When unstrained CaSe (phase not stated) is measured, the band gap is 3.85 eV (2 K, indirect, X-Γ). HSE06 predicts that CaSe (R3m, rhombohedral) (constrained to the SrSe lattice) has a calculated band gap of 3.05 eV.